crystal  symmetry  functional  result
CsPuIrO6  C2/m  r²SCAN+U  avg. Bader vol. (Cs) 38.0 Å3; avg. Bader vol. (Pu) 14.8 Å3; avg. Bader vol. (Ir) 10.8 Å3; avg. Bader vol. (O) 14.7 Å3
Y3Pd12In  P4/mmm  r²SCAN  avg. Bader vol. (Y) 13.2 Å3; avg. Bader vol. (Pd) 18.0 Å3; avg. Bader vol. (In) 14.8 Å3
TiRh4  I4/m  r²SCAN  avg. Bader vol. (Ti) 8.9 Å3; avg. Bader vol. (Rh) 15.2 Å3
C8H17NO2  P21  r²SCAN+rVV10  avg. Bader vol. (C) 7.8 Å3; avg. Bader vol. (H) 5.9 Å3; avg. Bader vol. (O) 17.2 Å3; avg. Bader vol. (N) 10.0 Å3
K3NaMg2F9  P-3m1  r²SCAN  avg. Bader vol. (K) 18.3 Å3; avg. Bader vol. (Na) 7.1 Å3; avg. Bader vol. (Mg) 4.3 Å3; avg. Bader vol. (F) 14.9 Å3
Ca2Ni3Zn2  C2/m  r²SCAN  avg. Bader vol. (Ca) 13.6 Å3; avg. Bader vol. (Ni) 18.2 Å3; avg. Bader vol. (Zn) 17.8 Å3
Y3Au8Al3  C2/m  r²SCAN  avg. Bader vol. (Y) 15.3 Å3; avg. Bader vol. (Au) 25.8 Å3; avg. Bader vol. (Al) 7.2 Å3
Y4BSe2S  I-4m2  r²SCAN  avg. Bader vol. (Y) 15.7 Å3; avg. Bader vol. (B) 27.3 Å3; avg. Bader vol. (Se) 30.5 Å3; avg. Bader vol. (S) 27.6 Å3
Sr6RuIr2O12  C2/m  r²SCAN  avg. Bader vol. (Sr) 16.4 Å3; avg. Bader vol. (Ru) 10.0 Å3; avg. Bader vol. (Ir) 11.5 Å3; avg. Bader vol. (O) 13.2 Å3
Rh6GeB3  P21/m  r²SCAN  avg. Bader vol. (Rh) 14.9 Å3; avg. Bader vol. (Ge) 12.8 Å3; avg. Bader vol. (B) 6.6 Å3
Sr3Au2Al9  Immm  r²SCAN  avg. Bader vol. (Sr) 18.6 Å3; avg. Bader vol. (Au) 33.3 Å3; avg. Bader vol. (Al) 19.7 Å3
perovskite LTON  Imma  r²SCAN  avg. Bader vol. (La) 17.7 Å3; avg. Bader vol. (Ti) 6.9 Å3; avg. Bader vol. (O) 11.7 Å3; avg. Bader vol. (N) 13.2 Å3
Hf2ZrIr3  Cmmm  r²SCAN  avg. Bader vol. (Hf) 12.2 Å3; avg. Bader vol. (Zr) 13.1 Å3; avg. Bader vol. (Ir) 22.6 Å3
LaIr3Pd2  P6/mmm  r²SCAN  avg. Bader vol. (La) 19.4 Å3; avg. Bader vol. (Ir) 18.9 Å3; avg. Bader vol. (Pd) 15.5 Å3
CrB6H16  P-1  r²SCAN+rVV10  avg. Bader vol. (Cr) 11.9 Å3; avg. Bader vol. (B) 4.5 Å3; avg. Bader vol. (H) 9.1 Å3
CsPbI2Cl  P4/mmm  r²SCAN+rVV10  avg. Bader vol. (Cs) 46.2 Å3; avg. Bader vol. (Pb) 24.5 Å3; avg. Bader vol. (I) 55.5 Å3; avg. Bader vol. (Cl) 39.0 Å3